Simulation summary

r2SCAN+rVV10 run on amorphous InGaZnO4 with 6.9 OH/nm², reaction O-WCl4* + H2O → O-WCl3(OH)* + HCl (co-reactant's ligand exchange; following O-H* + WCl5 → O-WCl4* + HCl; the grafted W is bonded to one O and one OH of the surface), periodic surface cell, 1.16 nm² (remark: one patch of a glass that a learned potential made; the reference surface relaxed to a lower form; the starting fragment isn't quite the equation's) finished: difference in zero-point energy between the transition state and the adsorbed state = -0.09 eV, ZPE contribution to the saddle-point energy relative to the separated reactants = 0.05 eV, change in the pre-reaction adsorption energy on including ZPE = 0.14 eV
PBEsol on HSE06 geometries run on 4H-silicon carbide, complex formed by a chlorine-for-carbon substitution and a titanium-for-silicon substitution, 4H polytype, charge +1, spin 1, on the quasi-cubic site of C and the quasi-cubic site of Si, about Cs symmetry, nucleus: Si with 4 C at 1.88 to 1.90 Å, 5.68 Å from the atom with the most spin (remark: the ground state is unsure; the isotropic part lacks core polarization) finished: ²⁹Si Fermi contact term = -46.2 MHz, ²⁹Si anisotropic HFCC A_aniso (A∥ = A_iso + 2A_aniso) = -0.76 MHz